We ran r2SCAN+rVV10 with HSE06 band edges on interstitial Al in ZnTe in F-43m (in the growth that favours it most, with chemical potentials relative to the elements of 0 eV for Al) (remark: a lower state may be missing; not checked against measurements) and found that its formation energy with Fermi level at valence band top (charge -1) is 5.74 eV.